When orthorhombic Ag2ZnO2 in Ibam, #72 is calculated with PBEsol (remark: doubtful), the hole mass (harmonic mean over directions) is 0.720 m_e.